First-principles data

With r2SCAN+rVV10, we obtain for the band of the Ge-H stretch of GeH bonded to Cl and two Si (one mode per cell) at the reacting site before the step Cl* + H* → HCl(g) (with one atom from each of two neighbouring top atoms that aren't dimerised (GeH-Cl and GeH-H); each site atom also has an outer H) on Si(001)-(2×1) slab with the remaining surface sites passivated by hydrogen (cell area 2.4 nm²) a harmonic normal-mode frequency of 2059 cm⁻¹, an anharmonic vibrational frequency in the Morse approximation of 1978 cm⁻¹ and a harmonic wavenumber after deuteration (H → D) of 1465 cm⁻¹.